Calculated properties

When Bi2Sn2Ca3Ba (Fmmm, #69) is calculated with PET-OMat-S (machine-learned potential) (remark: doubtful: the cell and its end members may not have kept one structure), the alloy formation enthalpy from the P4/mmm parent compounds Ca2SnBi and Ba2SnBi is 42.80 meV per atom.